PET-OMAD-S (machine-learned potential) predicts that hexagonal Sc2O2S in P63/mmc, No. 194 (+1% uniaxial strain along [1-100]) has an energy relative to the unstrained cell of 0.661 meV/atom and a uniaxial stress, positive in tension of 1.602 GPa.
PET-MAD-S 1.6 (machine-learned potential) gives orthorhombic Cu6InBi in Pmm2, No. 25 (+3% biaxial strain in the (001) plane, other dimensions held) an energy relative to the unstrained cell of 17.46 meV/atom and a mean in-plane stress, positive in tension of 5.851 GPa.
PET-OMat-S (machine-learned potential) gives tetragonal BaSrTi2O6 in P4/mmm, No. 123 (-1.5% biaxial strain in the (001) plane) an energy relative to the unstrained cell of 6.075 meV/atom and a mean in-plane stress, positive in tension of -5.261 GPa.
WC gives cubic perovskite SrNbO3 in Pm-3m, No. 221 (-0.5% biaxial strain in the (001) plane) an energy relative to the unstrained cell of 0.777 meV/atom and a mean in-plane stress, positive in tension of -2.022 GPa.
PBEsol predicts that rhombohedral Ge5SiN8 in R-3m, No. 166 (+1% biaxial strain in the (10-10) plane) has an energy relative to the unstrained cell of 3.159 meV/atom and a mean in-plane stress, positive in tension of 5.405 GPa.
GFN1-xTB (tight binding) predicts that Ga4As3Sb in R3m (-2.4% biaxial strain in the (0001) plane) has an energy relative to the unstrained cell of 10.91 meV/atom and a mean in-plane stress, positive in tension of -2.974 GPa.
CHGNet 0.3.0 (machine-learned potential) predicts that a freestanding sheet of Bi2AsSb3Se4Te5 (-1.2% uniaxial strain along a shortest lattice vector) has an energy relative to the unstrained cell of 0.660 meV/atom and a uniaxial stress, positive in tension of -0.071 N/m.
GFN1-xTB (tight binding) predicts that In7NP3As3 in Imm2 (+1.5% biaxial strain in the (001) plane) has an energy relative to the unstrained cell of 2.343 meV/atom and a mean in-plane stress, positive in tension of 0.974 GPa.
PET-OMAD-S (machine-learned potential) predicts that 27R-SiC in R3m, No. 160 (+1.5% uniaxial strain along [1-100], other dimensions held) has an energy relative to the unstrained cell of 3.308 meV/atom and a uniaxial stress, positive in tension of 6.831 GPa.
PBEsol predicts that hexagonal TaSiC2 in P63mc, No. 186 (+3.6% biaxial strain in the (0001) plane) (remark: doubtful) has an energy relative to the unstrained cell of 37.01 meV/atom.
CHGNet 0.3.0 (machine-learned potential) gives rhombohedral NiAl3 in R-3m, No. 166 (+0.75% biaxial strain in the (0001) plane) an energy relative to the unstrained cell of 0.581 meV/atom and a mean in-plane stress, positive in tension of 0.877 GPa.
PET-OMAD-S (machine-learned potential) predicts that cementite-type Pd3P (+1.6% uniaxial strain along [010], other dimensions held) has an energy relative to the unstrained cell of 2.672 meV/atom and a uniaxial stress, positive in tension of 3.631 GPa.
LDA predicts that orthorhombic In3Sn2 in Fmmm, No. 69 (+1.6% biaxial strain in the (001) plane) (remark: doubtful) has an energy relative to the unstrained cell of 1.433 meV/atom.
SevenNet-l3i5 (machine-learned potential) predicts that monoclinic MgZn3O4 in Cm, No. 8 (+1% uniaxial strain along [001], other dimensions held) has an energy relative to the unstrained cell of 0.709 meV/atom and a uniaxial stress, positive in tension of 1.829 GPa.
MACE-MPA-0 (machine-learned potential) gives rhombohedral Cr3FeO6 in R3, No. 146 (-2% biaxial strain in the (0001) plane) an energy relative to the unstrained cell of 6.423 meV/atom and a mean in-plane stress, positive in tension of -5.640 GPa.
PET-OMat-S (machine-learned potential) gives NiCuAl in I4mm (+2% biaxial strain in the (100) plane) an energy relative to the unstrained cell of 1.742 meV/atom and a mean in-plane stress, positive in tension of 1.393 GPa.